Computed values

Zn2AlSiPSe4 (#21) / the study of doping limits (r2SCAN, against HSE06's band edges) / EF − EV at the p-type doping limit 0.86 eV / n-type doping limit (E_CBM − EF) 0.92 eV / lower of the n-type and p-type doping limits 0.86 eV
Y2O2Se (yttrium oxyselenide) (#164) / the study of doping limits (r2SCAN, against HSE06's band edges) / EF − EV at the p-type doping limit -0.51 eV / n-type doping limit (E_CBM − EF) -0.65 eV
Ruddlesden-Popper distrontium titanate (#139) / the study of doping limits (r2SCAN, against HSE06's band edges) / EF − EV at the p-type doping limit 0.93 eV / n-type doping limit (E_CBM − EF) -1.49 eV
ScGa3N4 (#31) / the study of doping limits (r2SCAN, against HSE06's band edges) / EF − EV at the p-type doping limit 0.85 eV / n-type doping limit (E_CBM − EF) -0.45 eV / higher of the two doping limits, each measured into the gap from its band edge 0.85 eV
cubic K2Sn2O3 / the study of doping limits (r2SCAN+rVV10, against HSE06's band edges) / EF − EV at the p-type doping limit -1.19 eV / n-type doping limit (E_CBM − EF) 0.13 eV
HgZnGe2P4 (#121) / the study of doping limits (r2SCAN, against HSE06's band edges) / EF − EV at the p-type doping limit 0.16 eV / n-type doping limit (E_CBM − EF) -0.39 eV
ZnGaAlTeSe3 (#1) / the study of doping limits (r2SCAN+rVV10, against HSE06's band edges) / EF − EV at the p-type doping limit 0.65 eV / n-type doping limit (E_CBM − EF) 1.01 eV / lower of the n-type and p-type doping limits 0.65 eV
Rb2PbBr4 (#61) / the study of doping limits (r2SCAN+rVV10, against HSE06's band edges) / EF − EV at the p-type doping limit 0.10 eV / n-type doping limit (E_CBM − EF) 0.79 eV
delafossite PrCuO2 / the study of doping limits (r2SCAN, against HSE06's band edges) / EF − EV at the p-type doping limit 0.38 eV
Sb2O3 (Pnma) / the study of doping limits (r2SCAN+rVV10, against HSE06's band edges) / EF − EV at the p-type doping limit 1.33 eV / n-type doping limit (E_CBM − EF) 0.95 eV
Tl3InO6 (R3) / the study of doping limits (r2SCAN, against HSE06's band edges) / EF − EV at the p-type doping limit 1.17 eV / n-type doping limit (E_CBM − EF) -2.63 eV
InGaO3 (R3c) / the study of doping limits (r2SCAN, against HSE06's band edges) / EF − EV at the p-type doping limit 1.07 eV / n-type doping limit (E_CBM − EF) -1.23 eV
Al2SiTe (#122) / the study of doping limits (r2SCAN, against HSE06's band edges) / EF − EV at the p-type doping limit 0.49 eV / n-type doping limit (E_CBM − EF) 0.06 eV
CaMg7Si8As16 (P1) / the study of doping limits (r2SCAN, against HSE06's band edges) / EF − EV at the p-type doping limit 0.40 eV / n-type doping limit (E_CBM − EF) 0.72 eV / lower of the n-type and p-type doping limits 0.40 eV
RbY2CuS4 (#63) / the study of doping limits (r2SCAN, against HSE06's band edges) / EF − EV at the p-type doping limit -0.40 eV / n-type doping limit (E_CBM − EF) 0.21 eV
SrAl2Te2SeS (#160) / the study of doping limits (r2SCAN+rVV10, against HSE06's band edges) / EF − EV at the p-type doping limit 0.88 eV
Hg4CdS5 (#160) / the study of doping limits (r2SCAN, against HSE06's band edges) / EF − EV at the p-type doping limit 0.19 eV / n-type doping limit (E_CBM − EF) -0.92 eV
MgCd3Te4 (#121) / the study of doping limits (r2SCAN, against HSE06's band edges) / EF − EV at the p-type doping limit -0.01 eV / n-type doping limit (E_CBM − EF) -0.19 eV
Li4Mg4Ge3Se12 (#7) / the study of doping limits (r2SCAN, against HSE06's band edges) / EF − EV at the p-type doping limit 1.20 eV / n-type doping limit (E_CBM − EF) 1.08 eV / lower of the n-type and p-type doping limits 1.08 eV
In2Se2S (#160) / the study of doping limits (r2SCAN+rVV10, against HSE06's band edges) / EF − EV at the p-type doping limit 0.30 eV
Cs2Ba2Zn3P4 (#164) / the study of doping limits (r2SCAN, against HSE06's band edges) / EF − EV at the p-type doping limit 0.89 eV / n-type doping limit (E_CBM − EF) -0.35 eV
SnS2 (stannic sulfide) (#166) / the study of doping limits (r2SCAN+rVV10, against HSE06's band edges) / EF − EV at the p-type doping limit 1.22 eV
β-tellurium(VI) oxide / the study of doping limits (r2SCAN, against HSE06's band edges) / EF − EV at the p-type doping limit 1.11 eV / n-type doping limit (E_CBM − EF) -2.06 eV
Lu2BeS4 (#62) / the study of doping limits (r2SCAN, against HSE06's band edges) / EF − EV at the p-type doping limit 0.31 eV / n-type doping limit (E_CBM − EF) 0.26 eV
LiSbO3 (lithium metaantimonate) (#148) / the study of doping limits (r2SCAN, against HSE06's band edges) / EF − EV at the p-type doping limit 2.18 eV / n-type doping limit (E_CBM − EF) 0.00 eV
SiC (carborundum) (#55) / the study of doping limits (r2SCAN, against HSE06's band edges) / EF − EV at the p-type doping limit -0.59 eV / n-type doping limit (E_CBM − EF) -0.86 eV
K3TaNb2O9 (#147) / the study of doping limits (r2SCAN, against HSE06's band edges) / EF − EV at the p-type doping limit 1.35 eV
Bi2NiO4 (#130) / the study of doping limits (r2SCAN, against HSE06's band edges) / EF − EV at the p-type doping limit -0.09 eV / n-type doping limit (E_CBM − EF) 0.40 eV
SrLa2GeTe2 (P-3m1) / the study of doping limits (r2SCAN+rVV10, against HSE06's band edges) / EF − EV at the p-type doping limit 0.43 eV / n-type doping limit (E_CBM − EF) -1.00 eV
CsErS2 (#166) / the study of doping limits (r2SCAN, against HSE06's band edges) / EF − EV at the p-type doping limit -0.12 eV / n-type doping limit (E_CBM − EF) -0.58 eV
CdSn2O5 (#63) / the study of doping limits (r2SCAN, against HSE06's band edges) / EF − EV at the p-type doping limit 1.26 eV / n-type doping limit (E_CBM − EF) -1.41 eV
Na2SeS (#164) / the study of doping limits (r2SCAN+rVV10, against HSE06's band edges) / EF − EV at the p-type doping limit -0.57 eV